When orthorhombic perovskite YScO3 is calculated with SCAN+rVV10, the formation energy from the elements is -3.99 eV atom⁻¹.

When Ag1 Al1 Cu1 Te3 in P1 is calculated with r2SCAN, the formation energy from the elements is -0.29 eV atom⁻¹.

When Co1 Si1 Y1 in P4/nmm is calculated with SevenNet-l3i5 (machine-learned potential), the formation energy from the elements is -0.77 eV atom⁻¹.

When Al1 Hf2 Nb1 in P4/mmm is calculated with SCAN, the formation energy from the elements is -0.24 eV atom⁻¹.

When F3 H1 Li4 in Pm-3m is calculated with HSE06, the formation energy from the elements is -2.39 eV atom⁻¹.

We ran PET-OMat-S (machine-learned potential) on Cu1 Ir2 Pt1 in P4/mmm and found that its formation energy from the elements is 0.16 eV atom⁻¹.

We ran PBEsol on InGa6N4Sb3 in Cm and found that its formation energy from the elements is -0.03 eV atom⁻¹.

When Bi3 Sb1 Ti4 Zr4 in Amm2 is calculated with SOGGA, the formation energy from the elements is -0.32 eV atom⁻¹.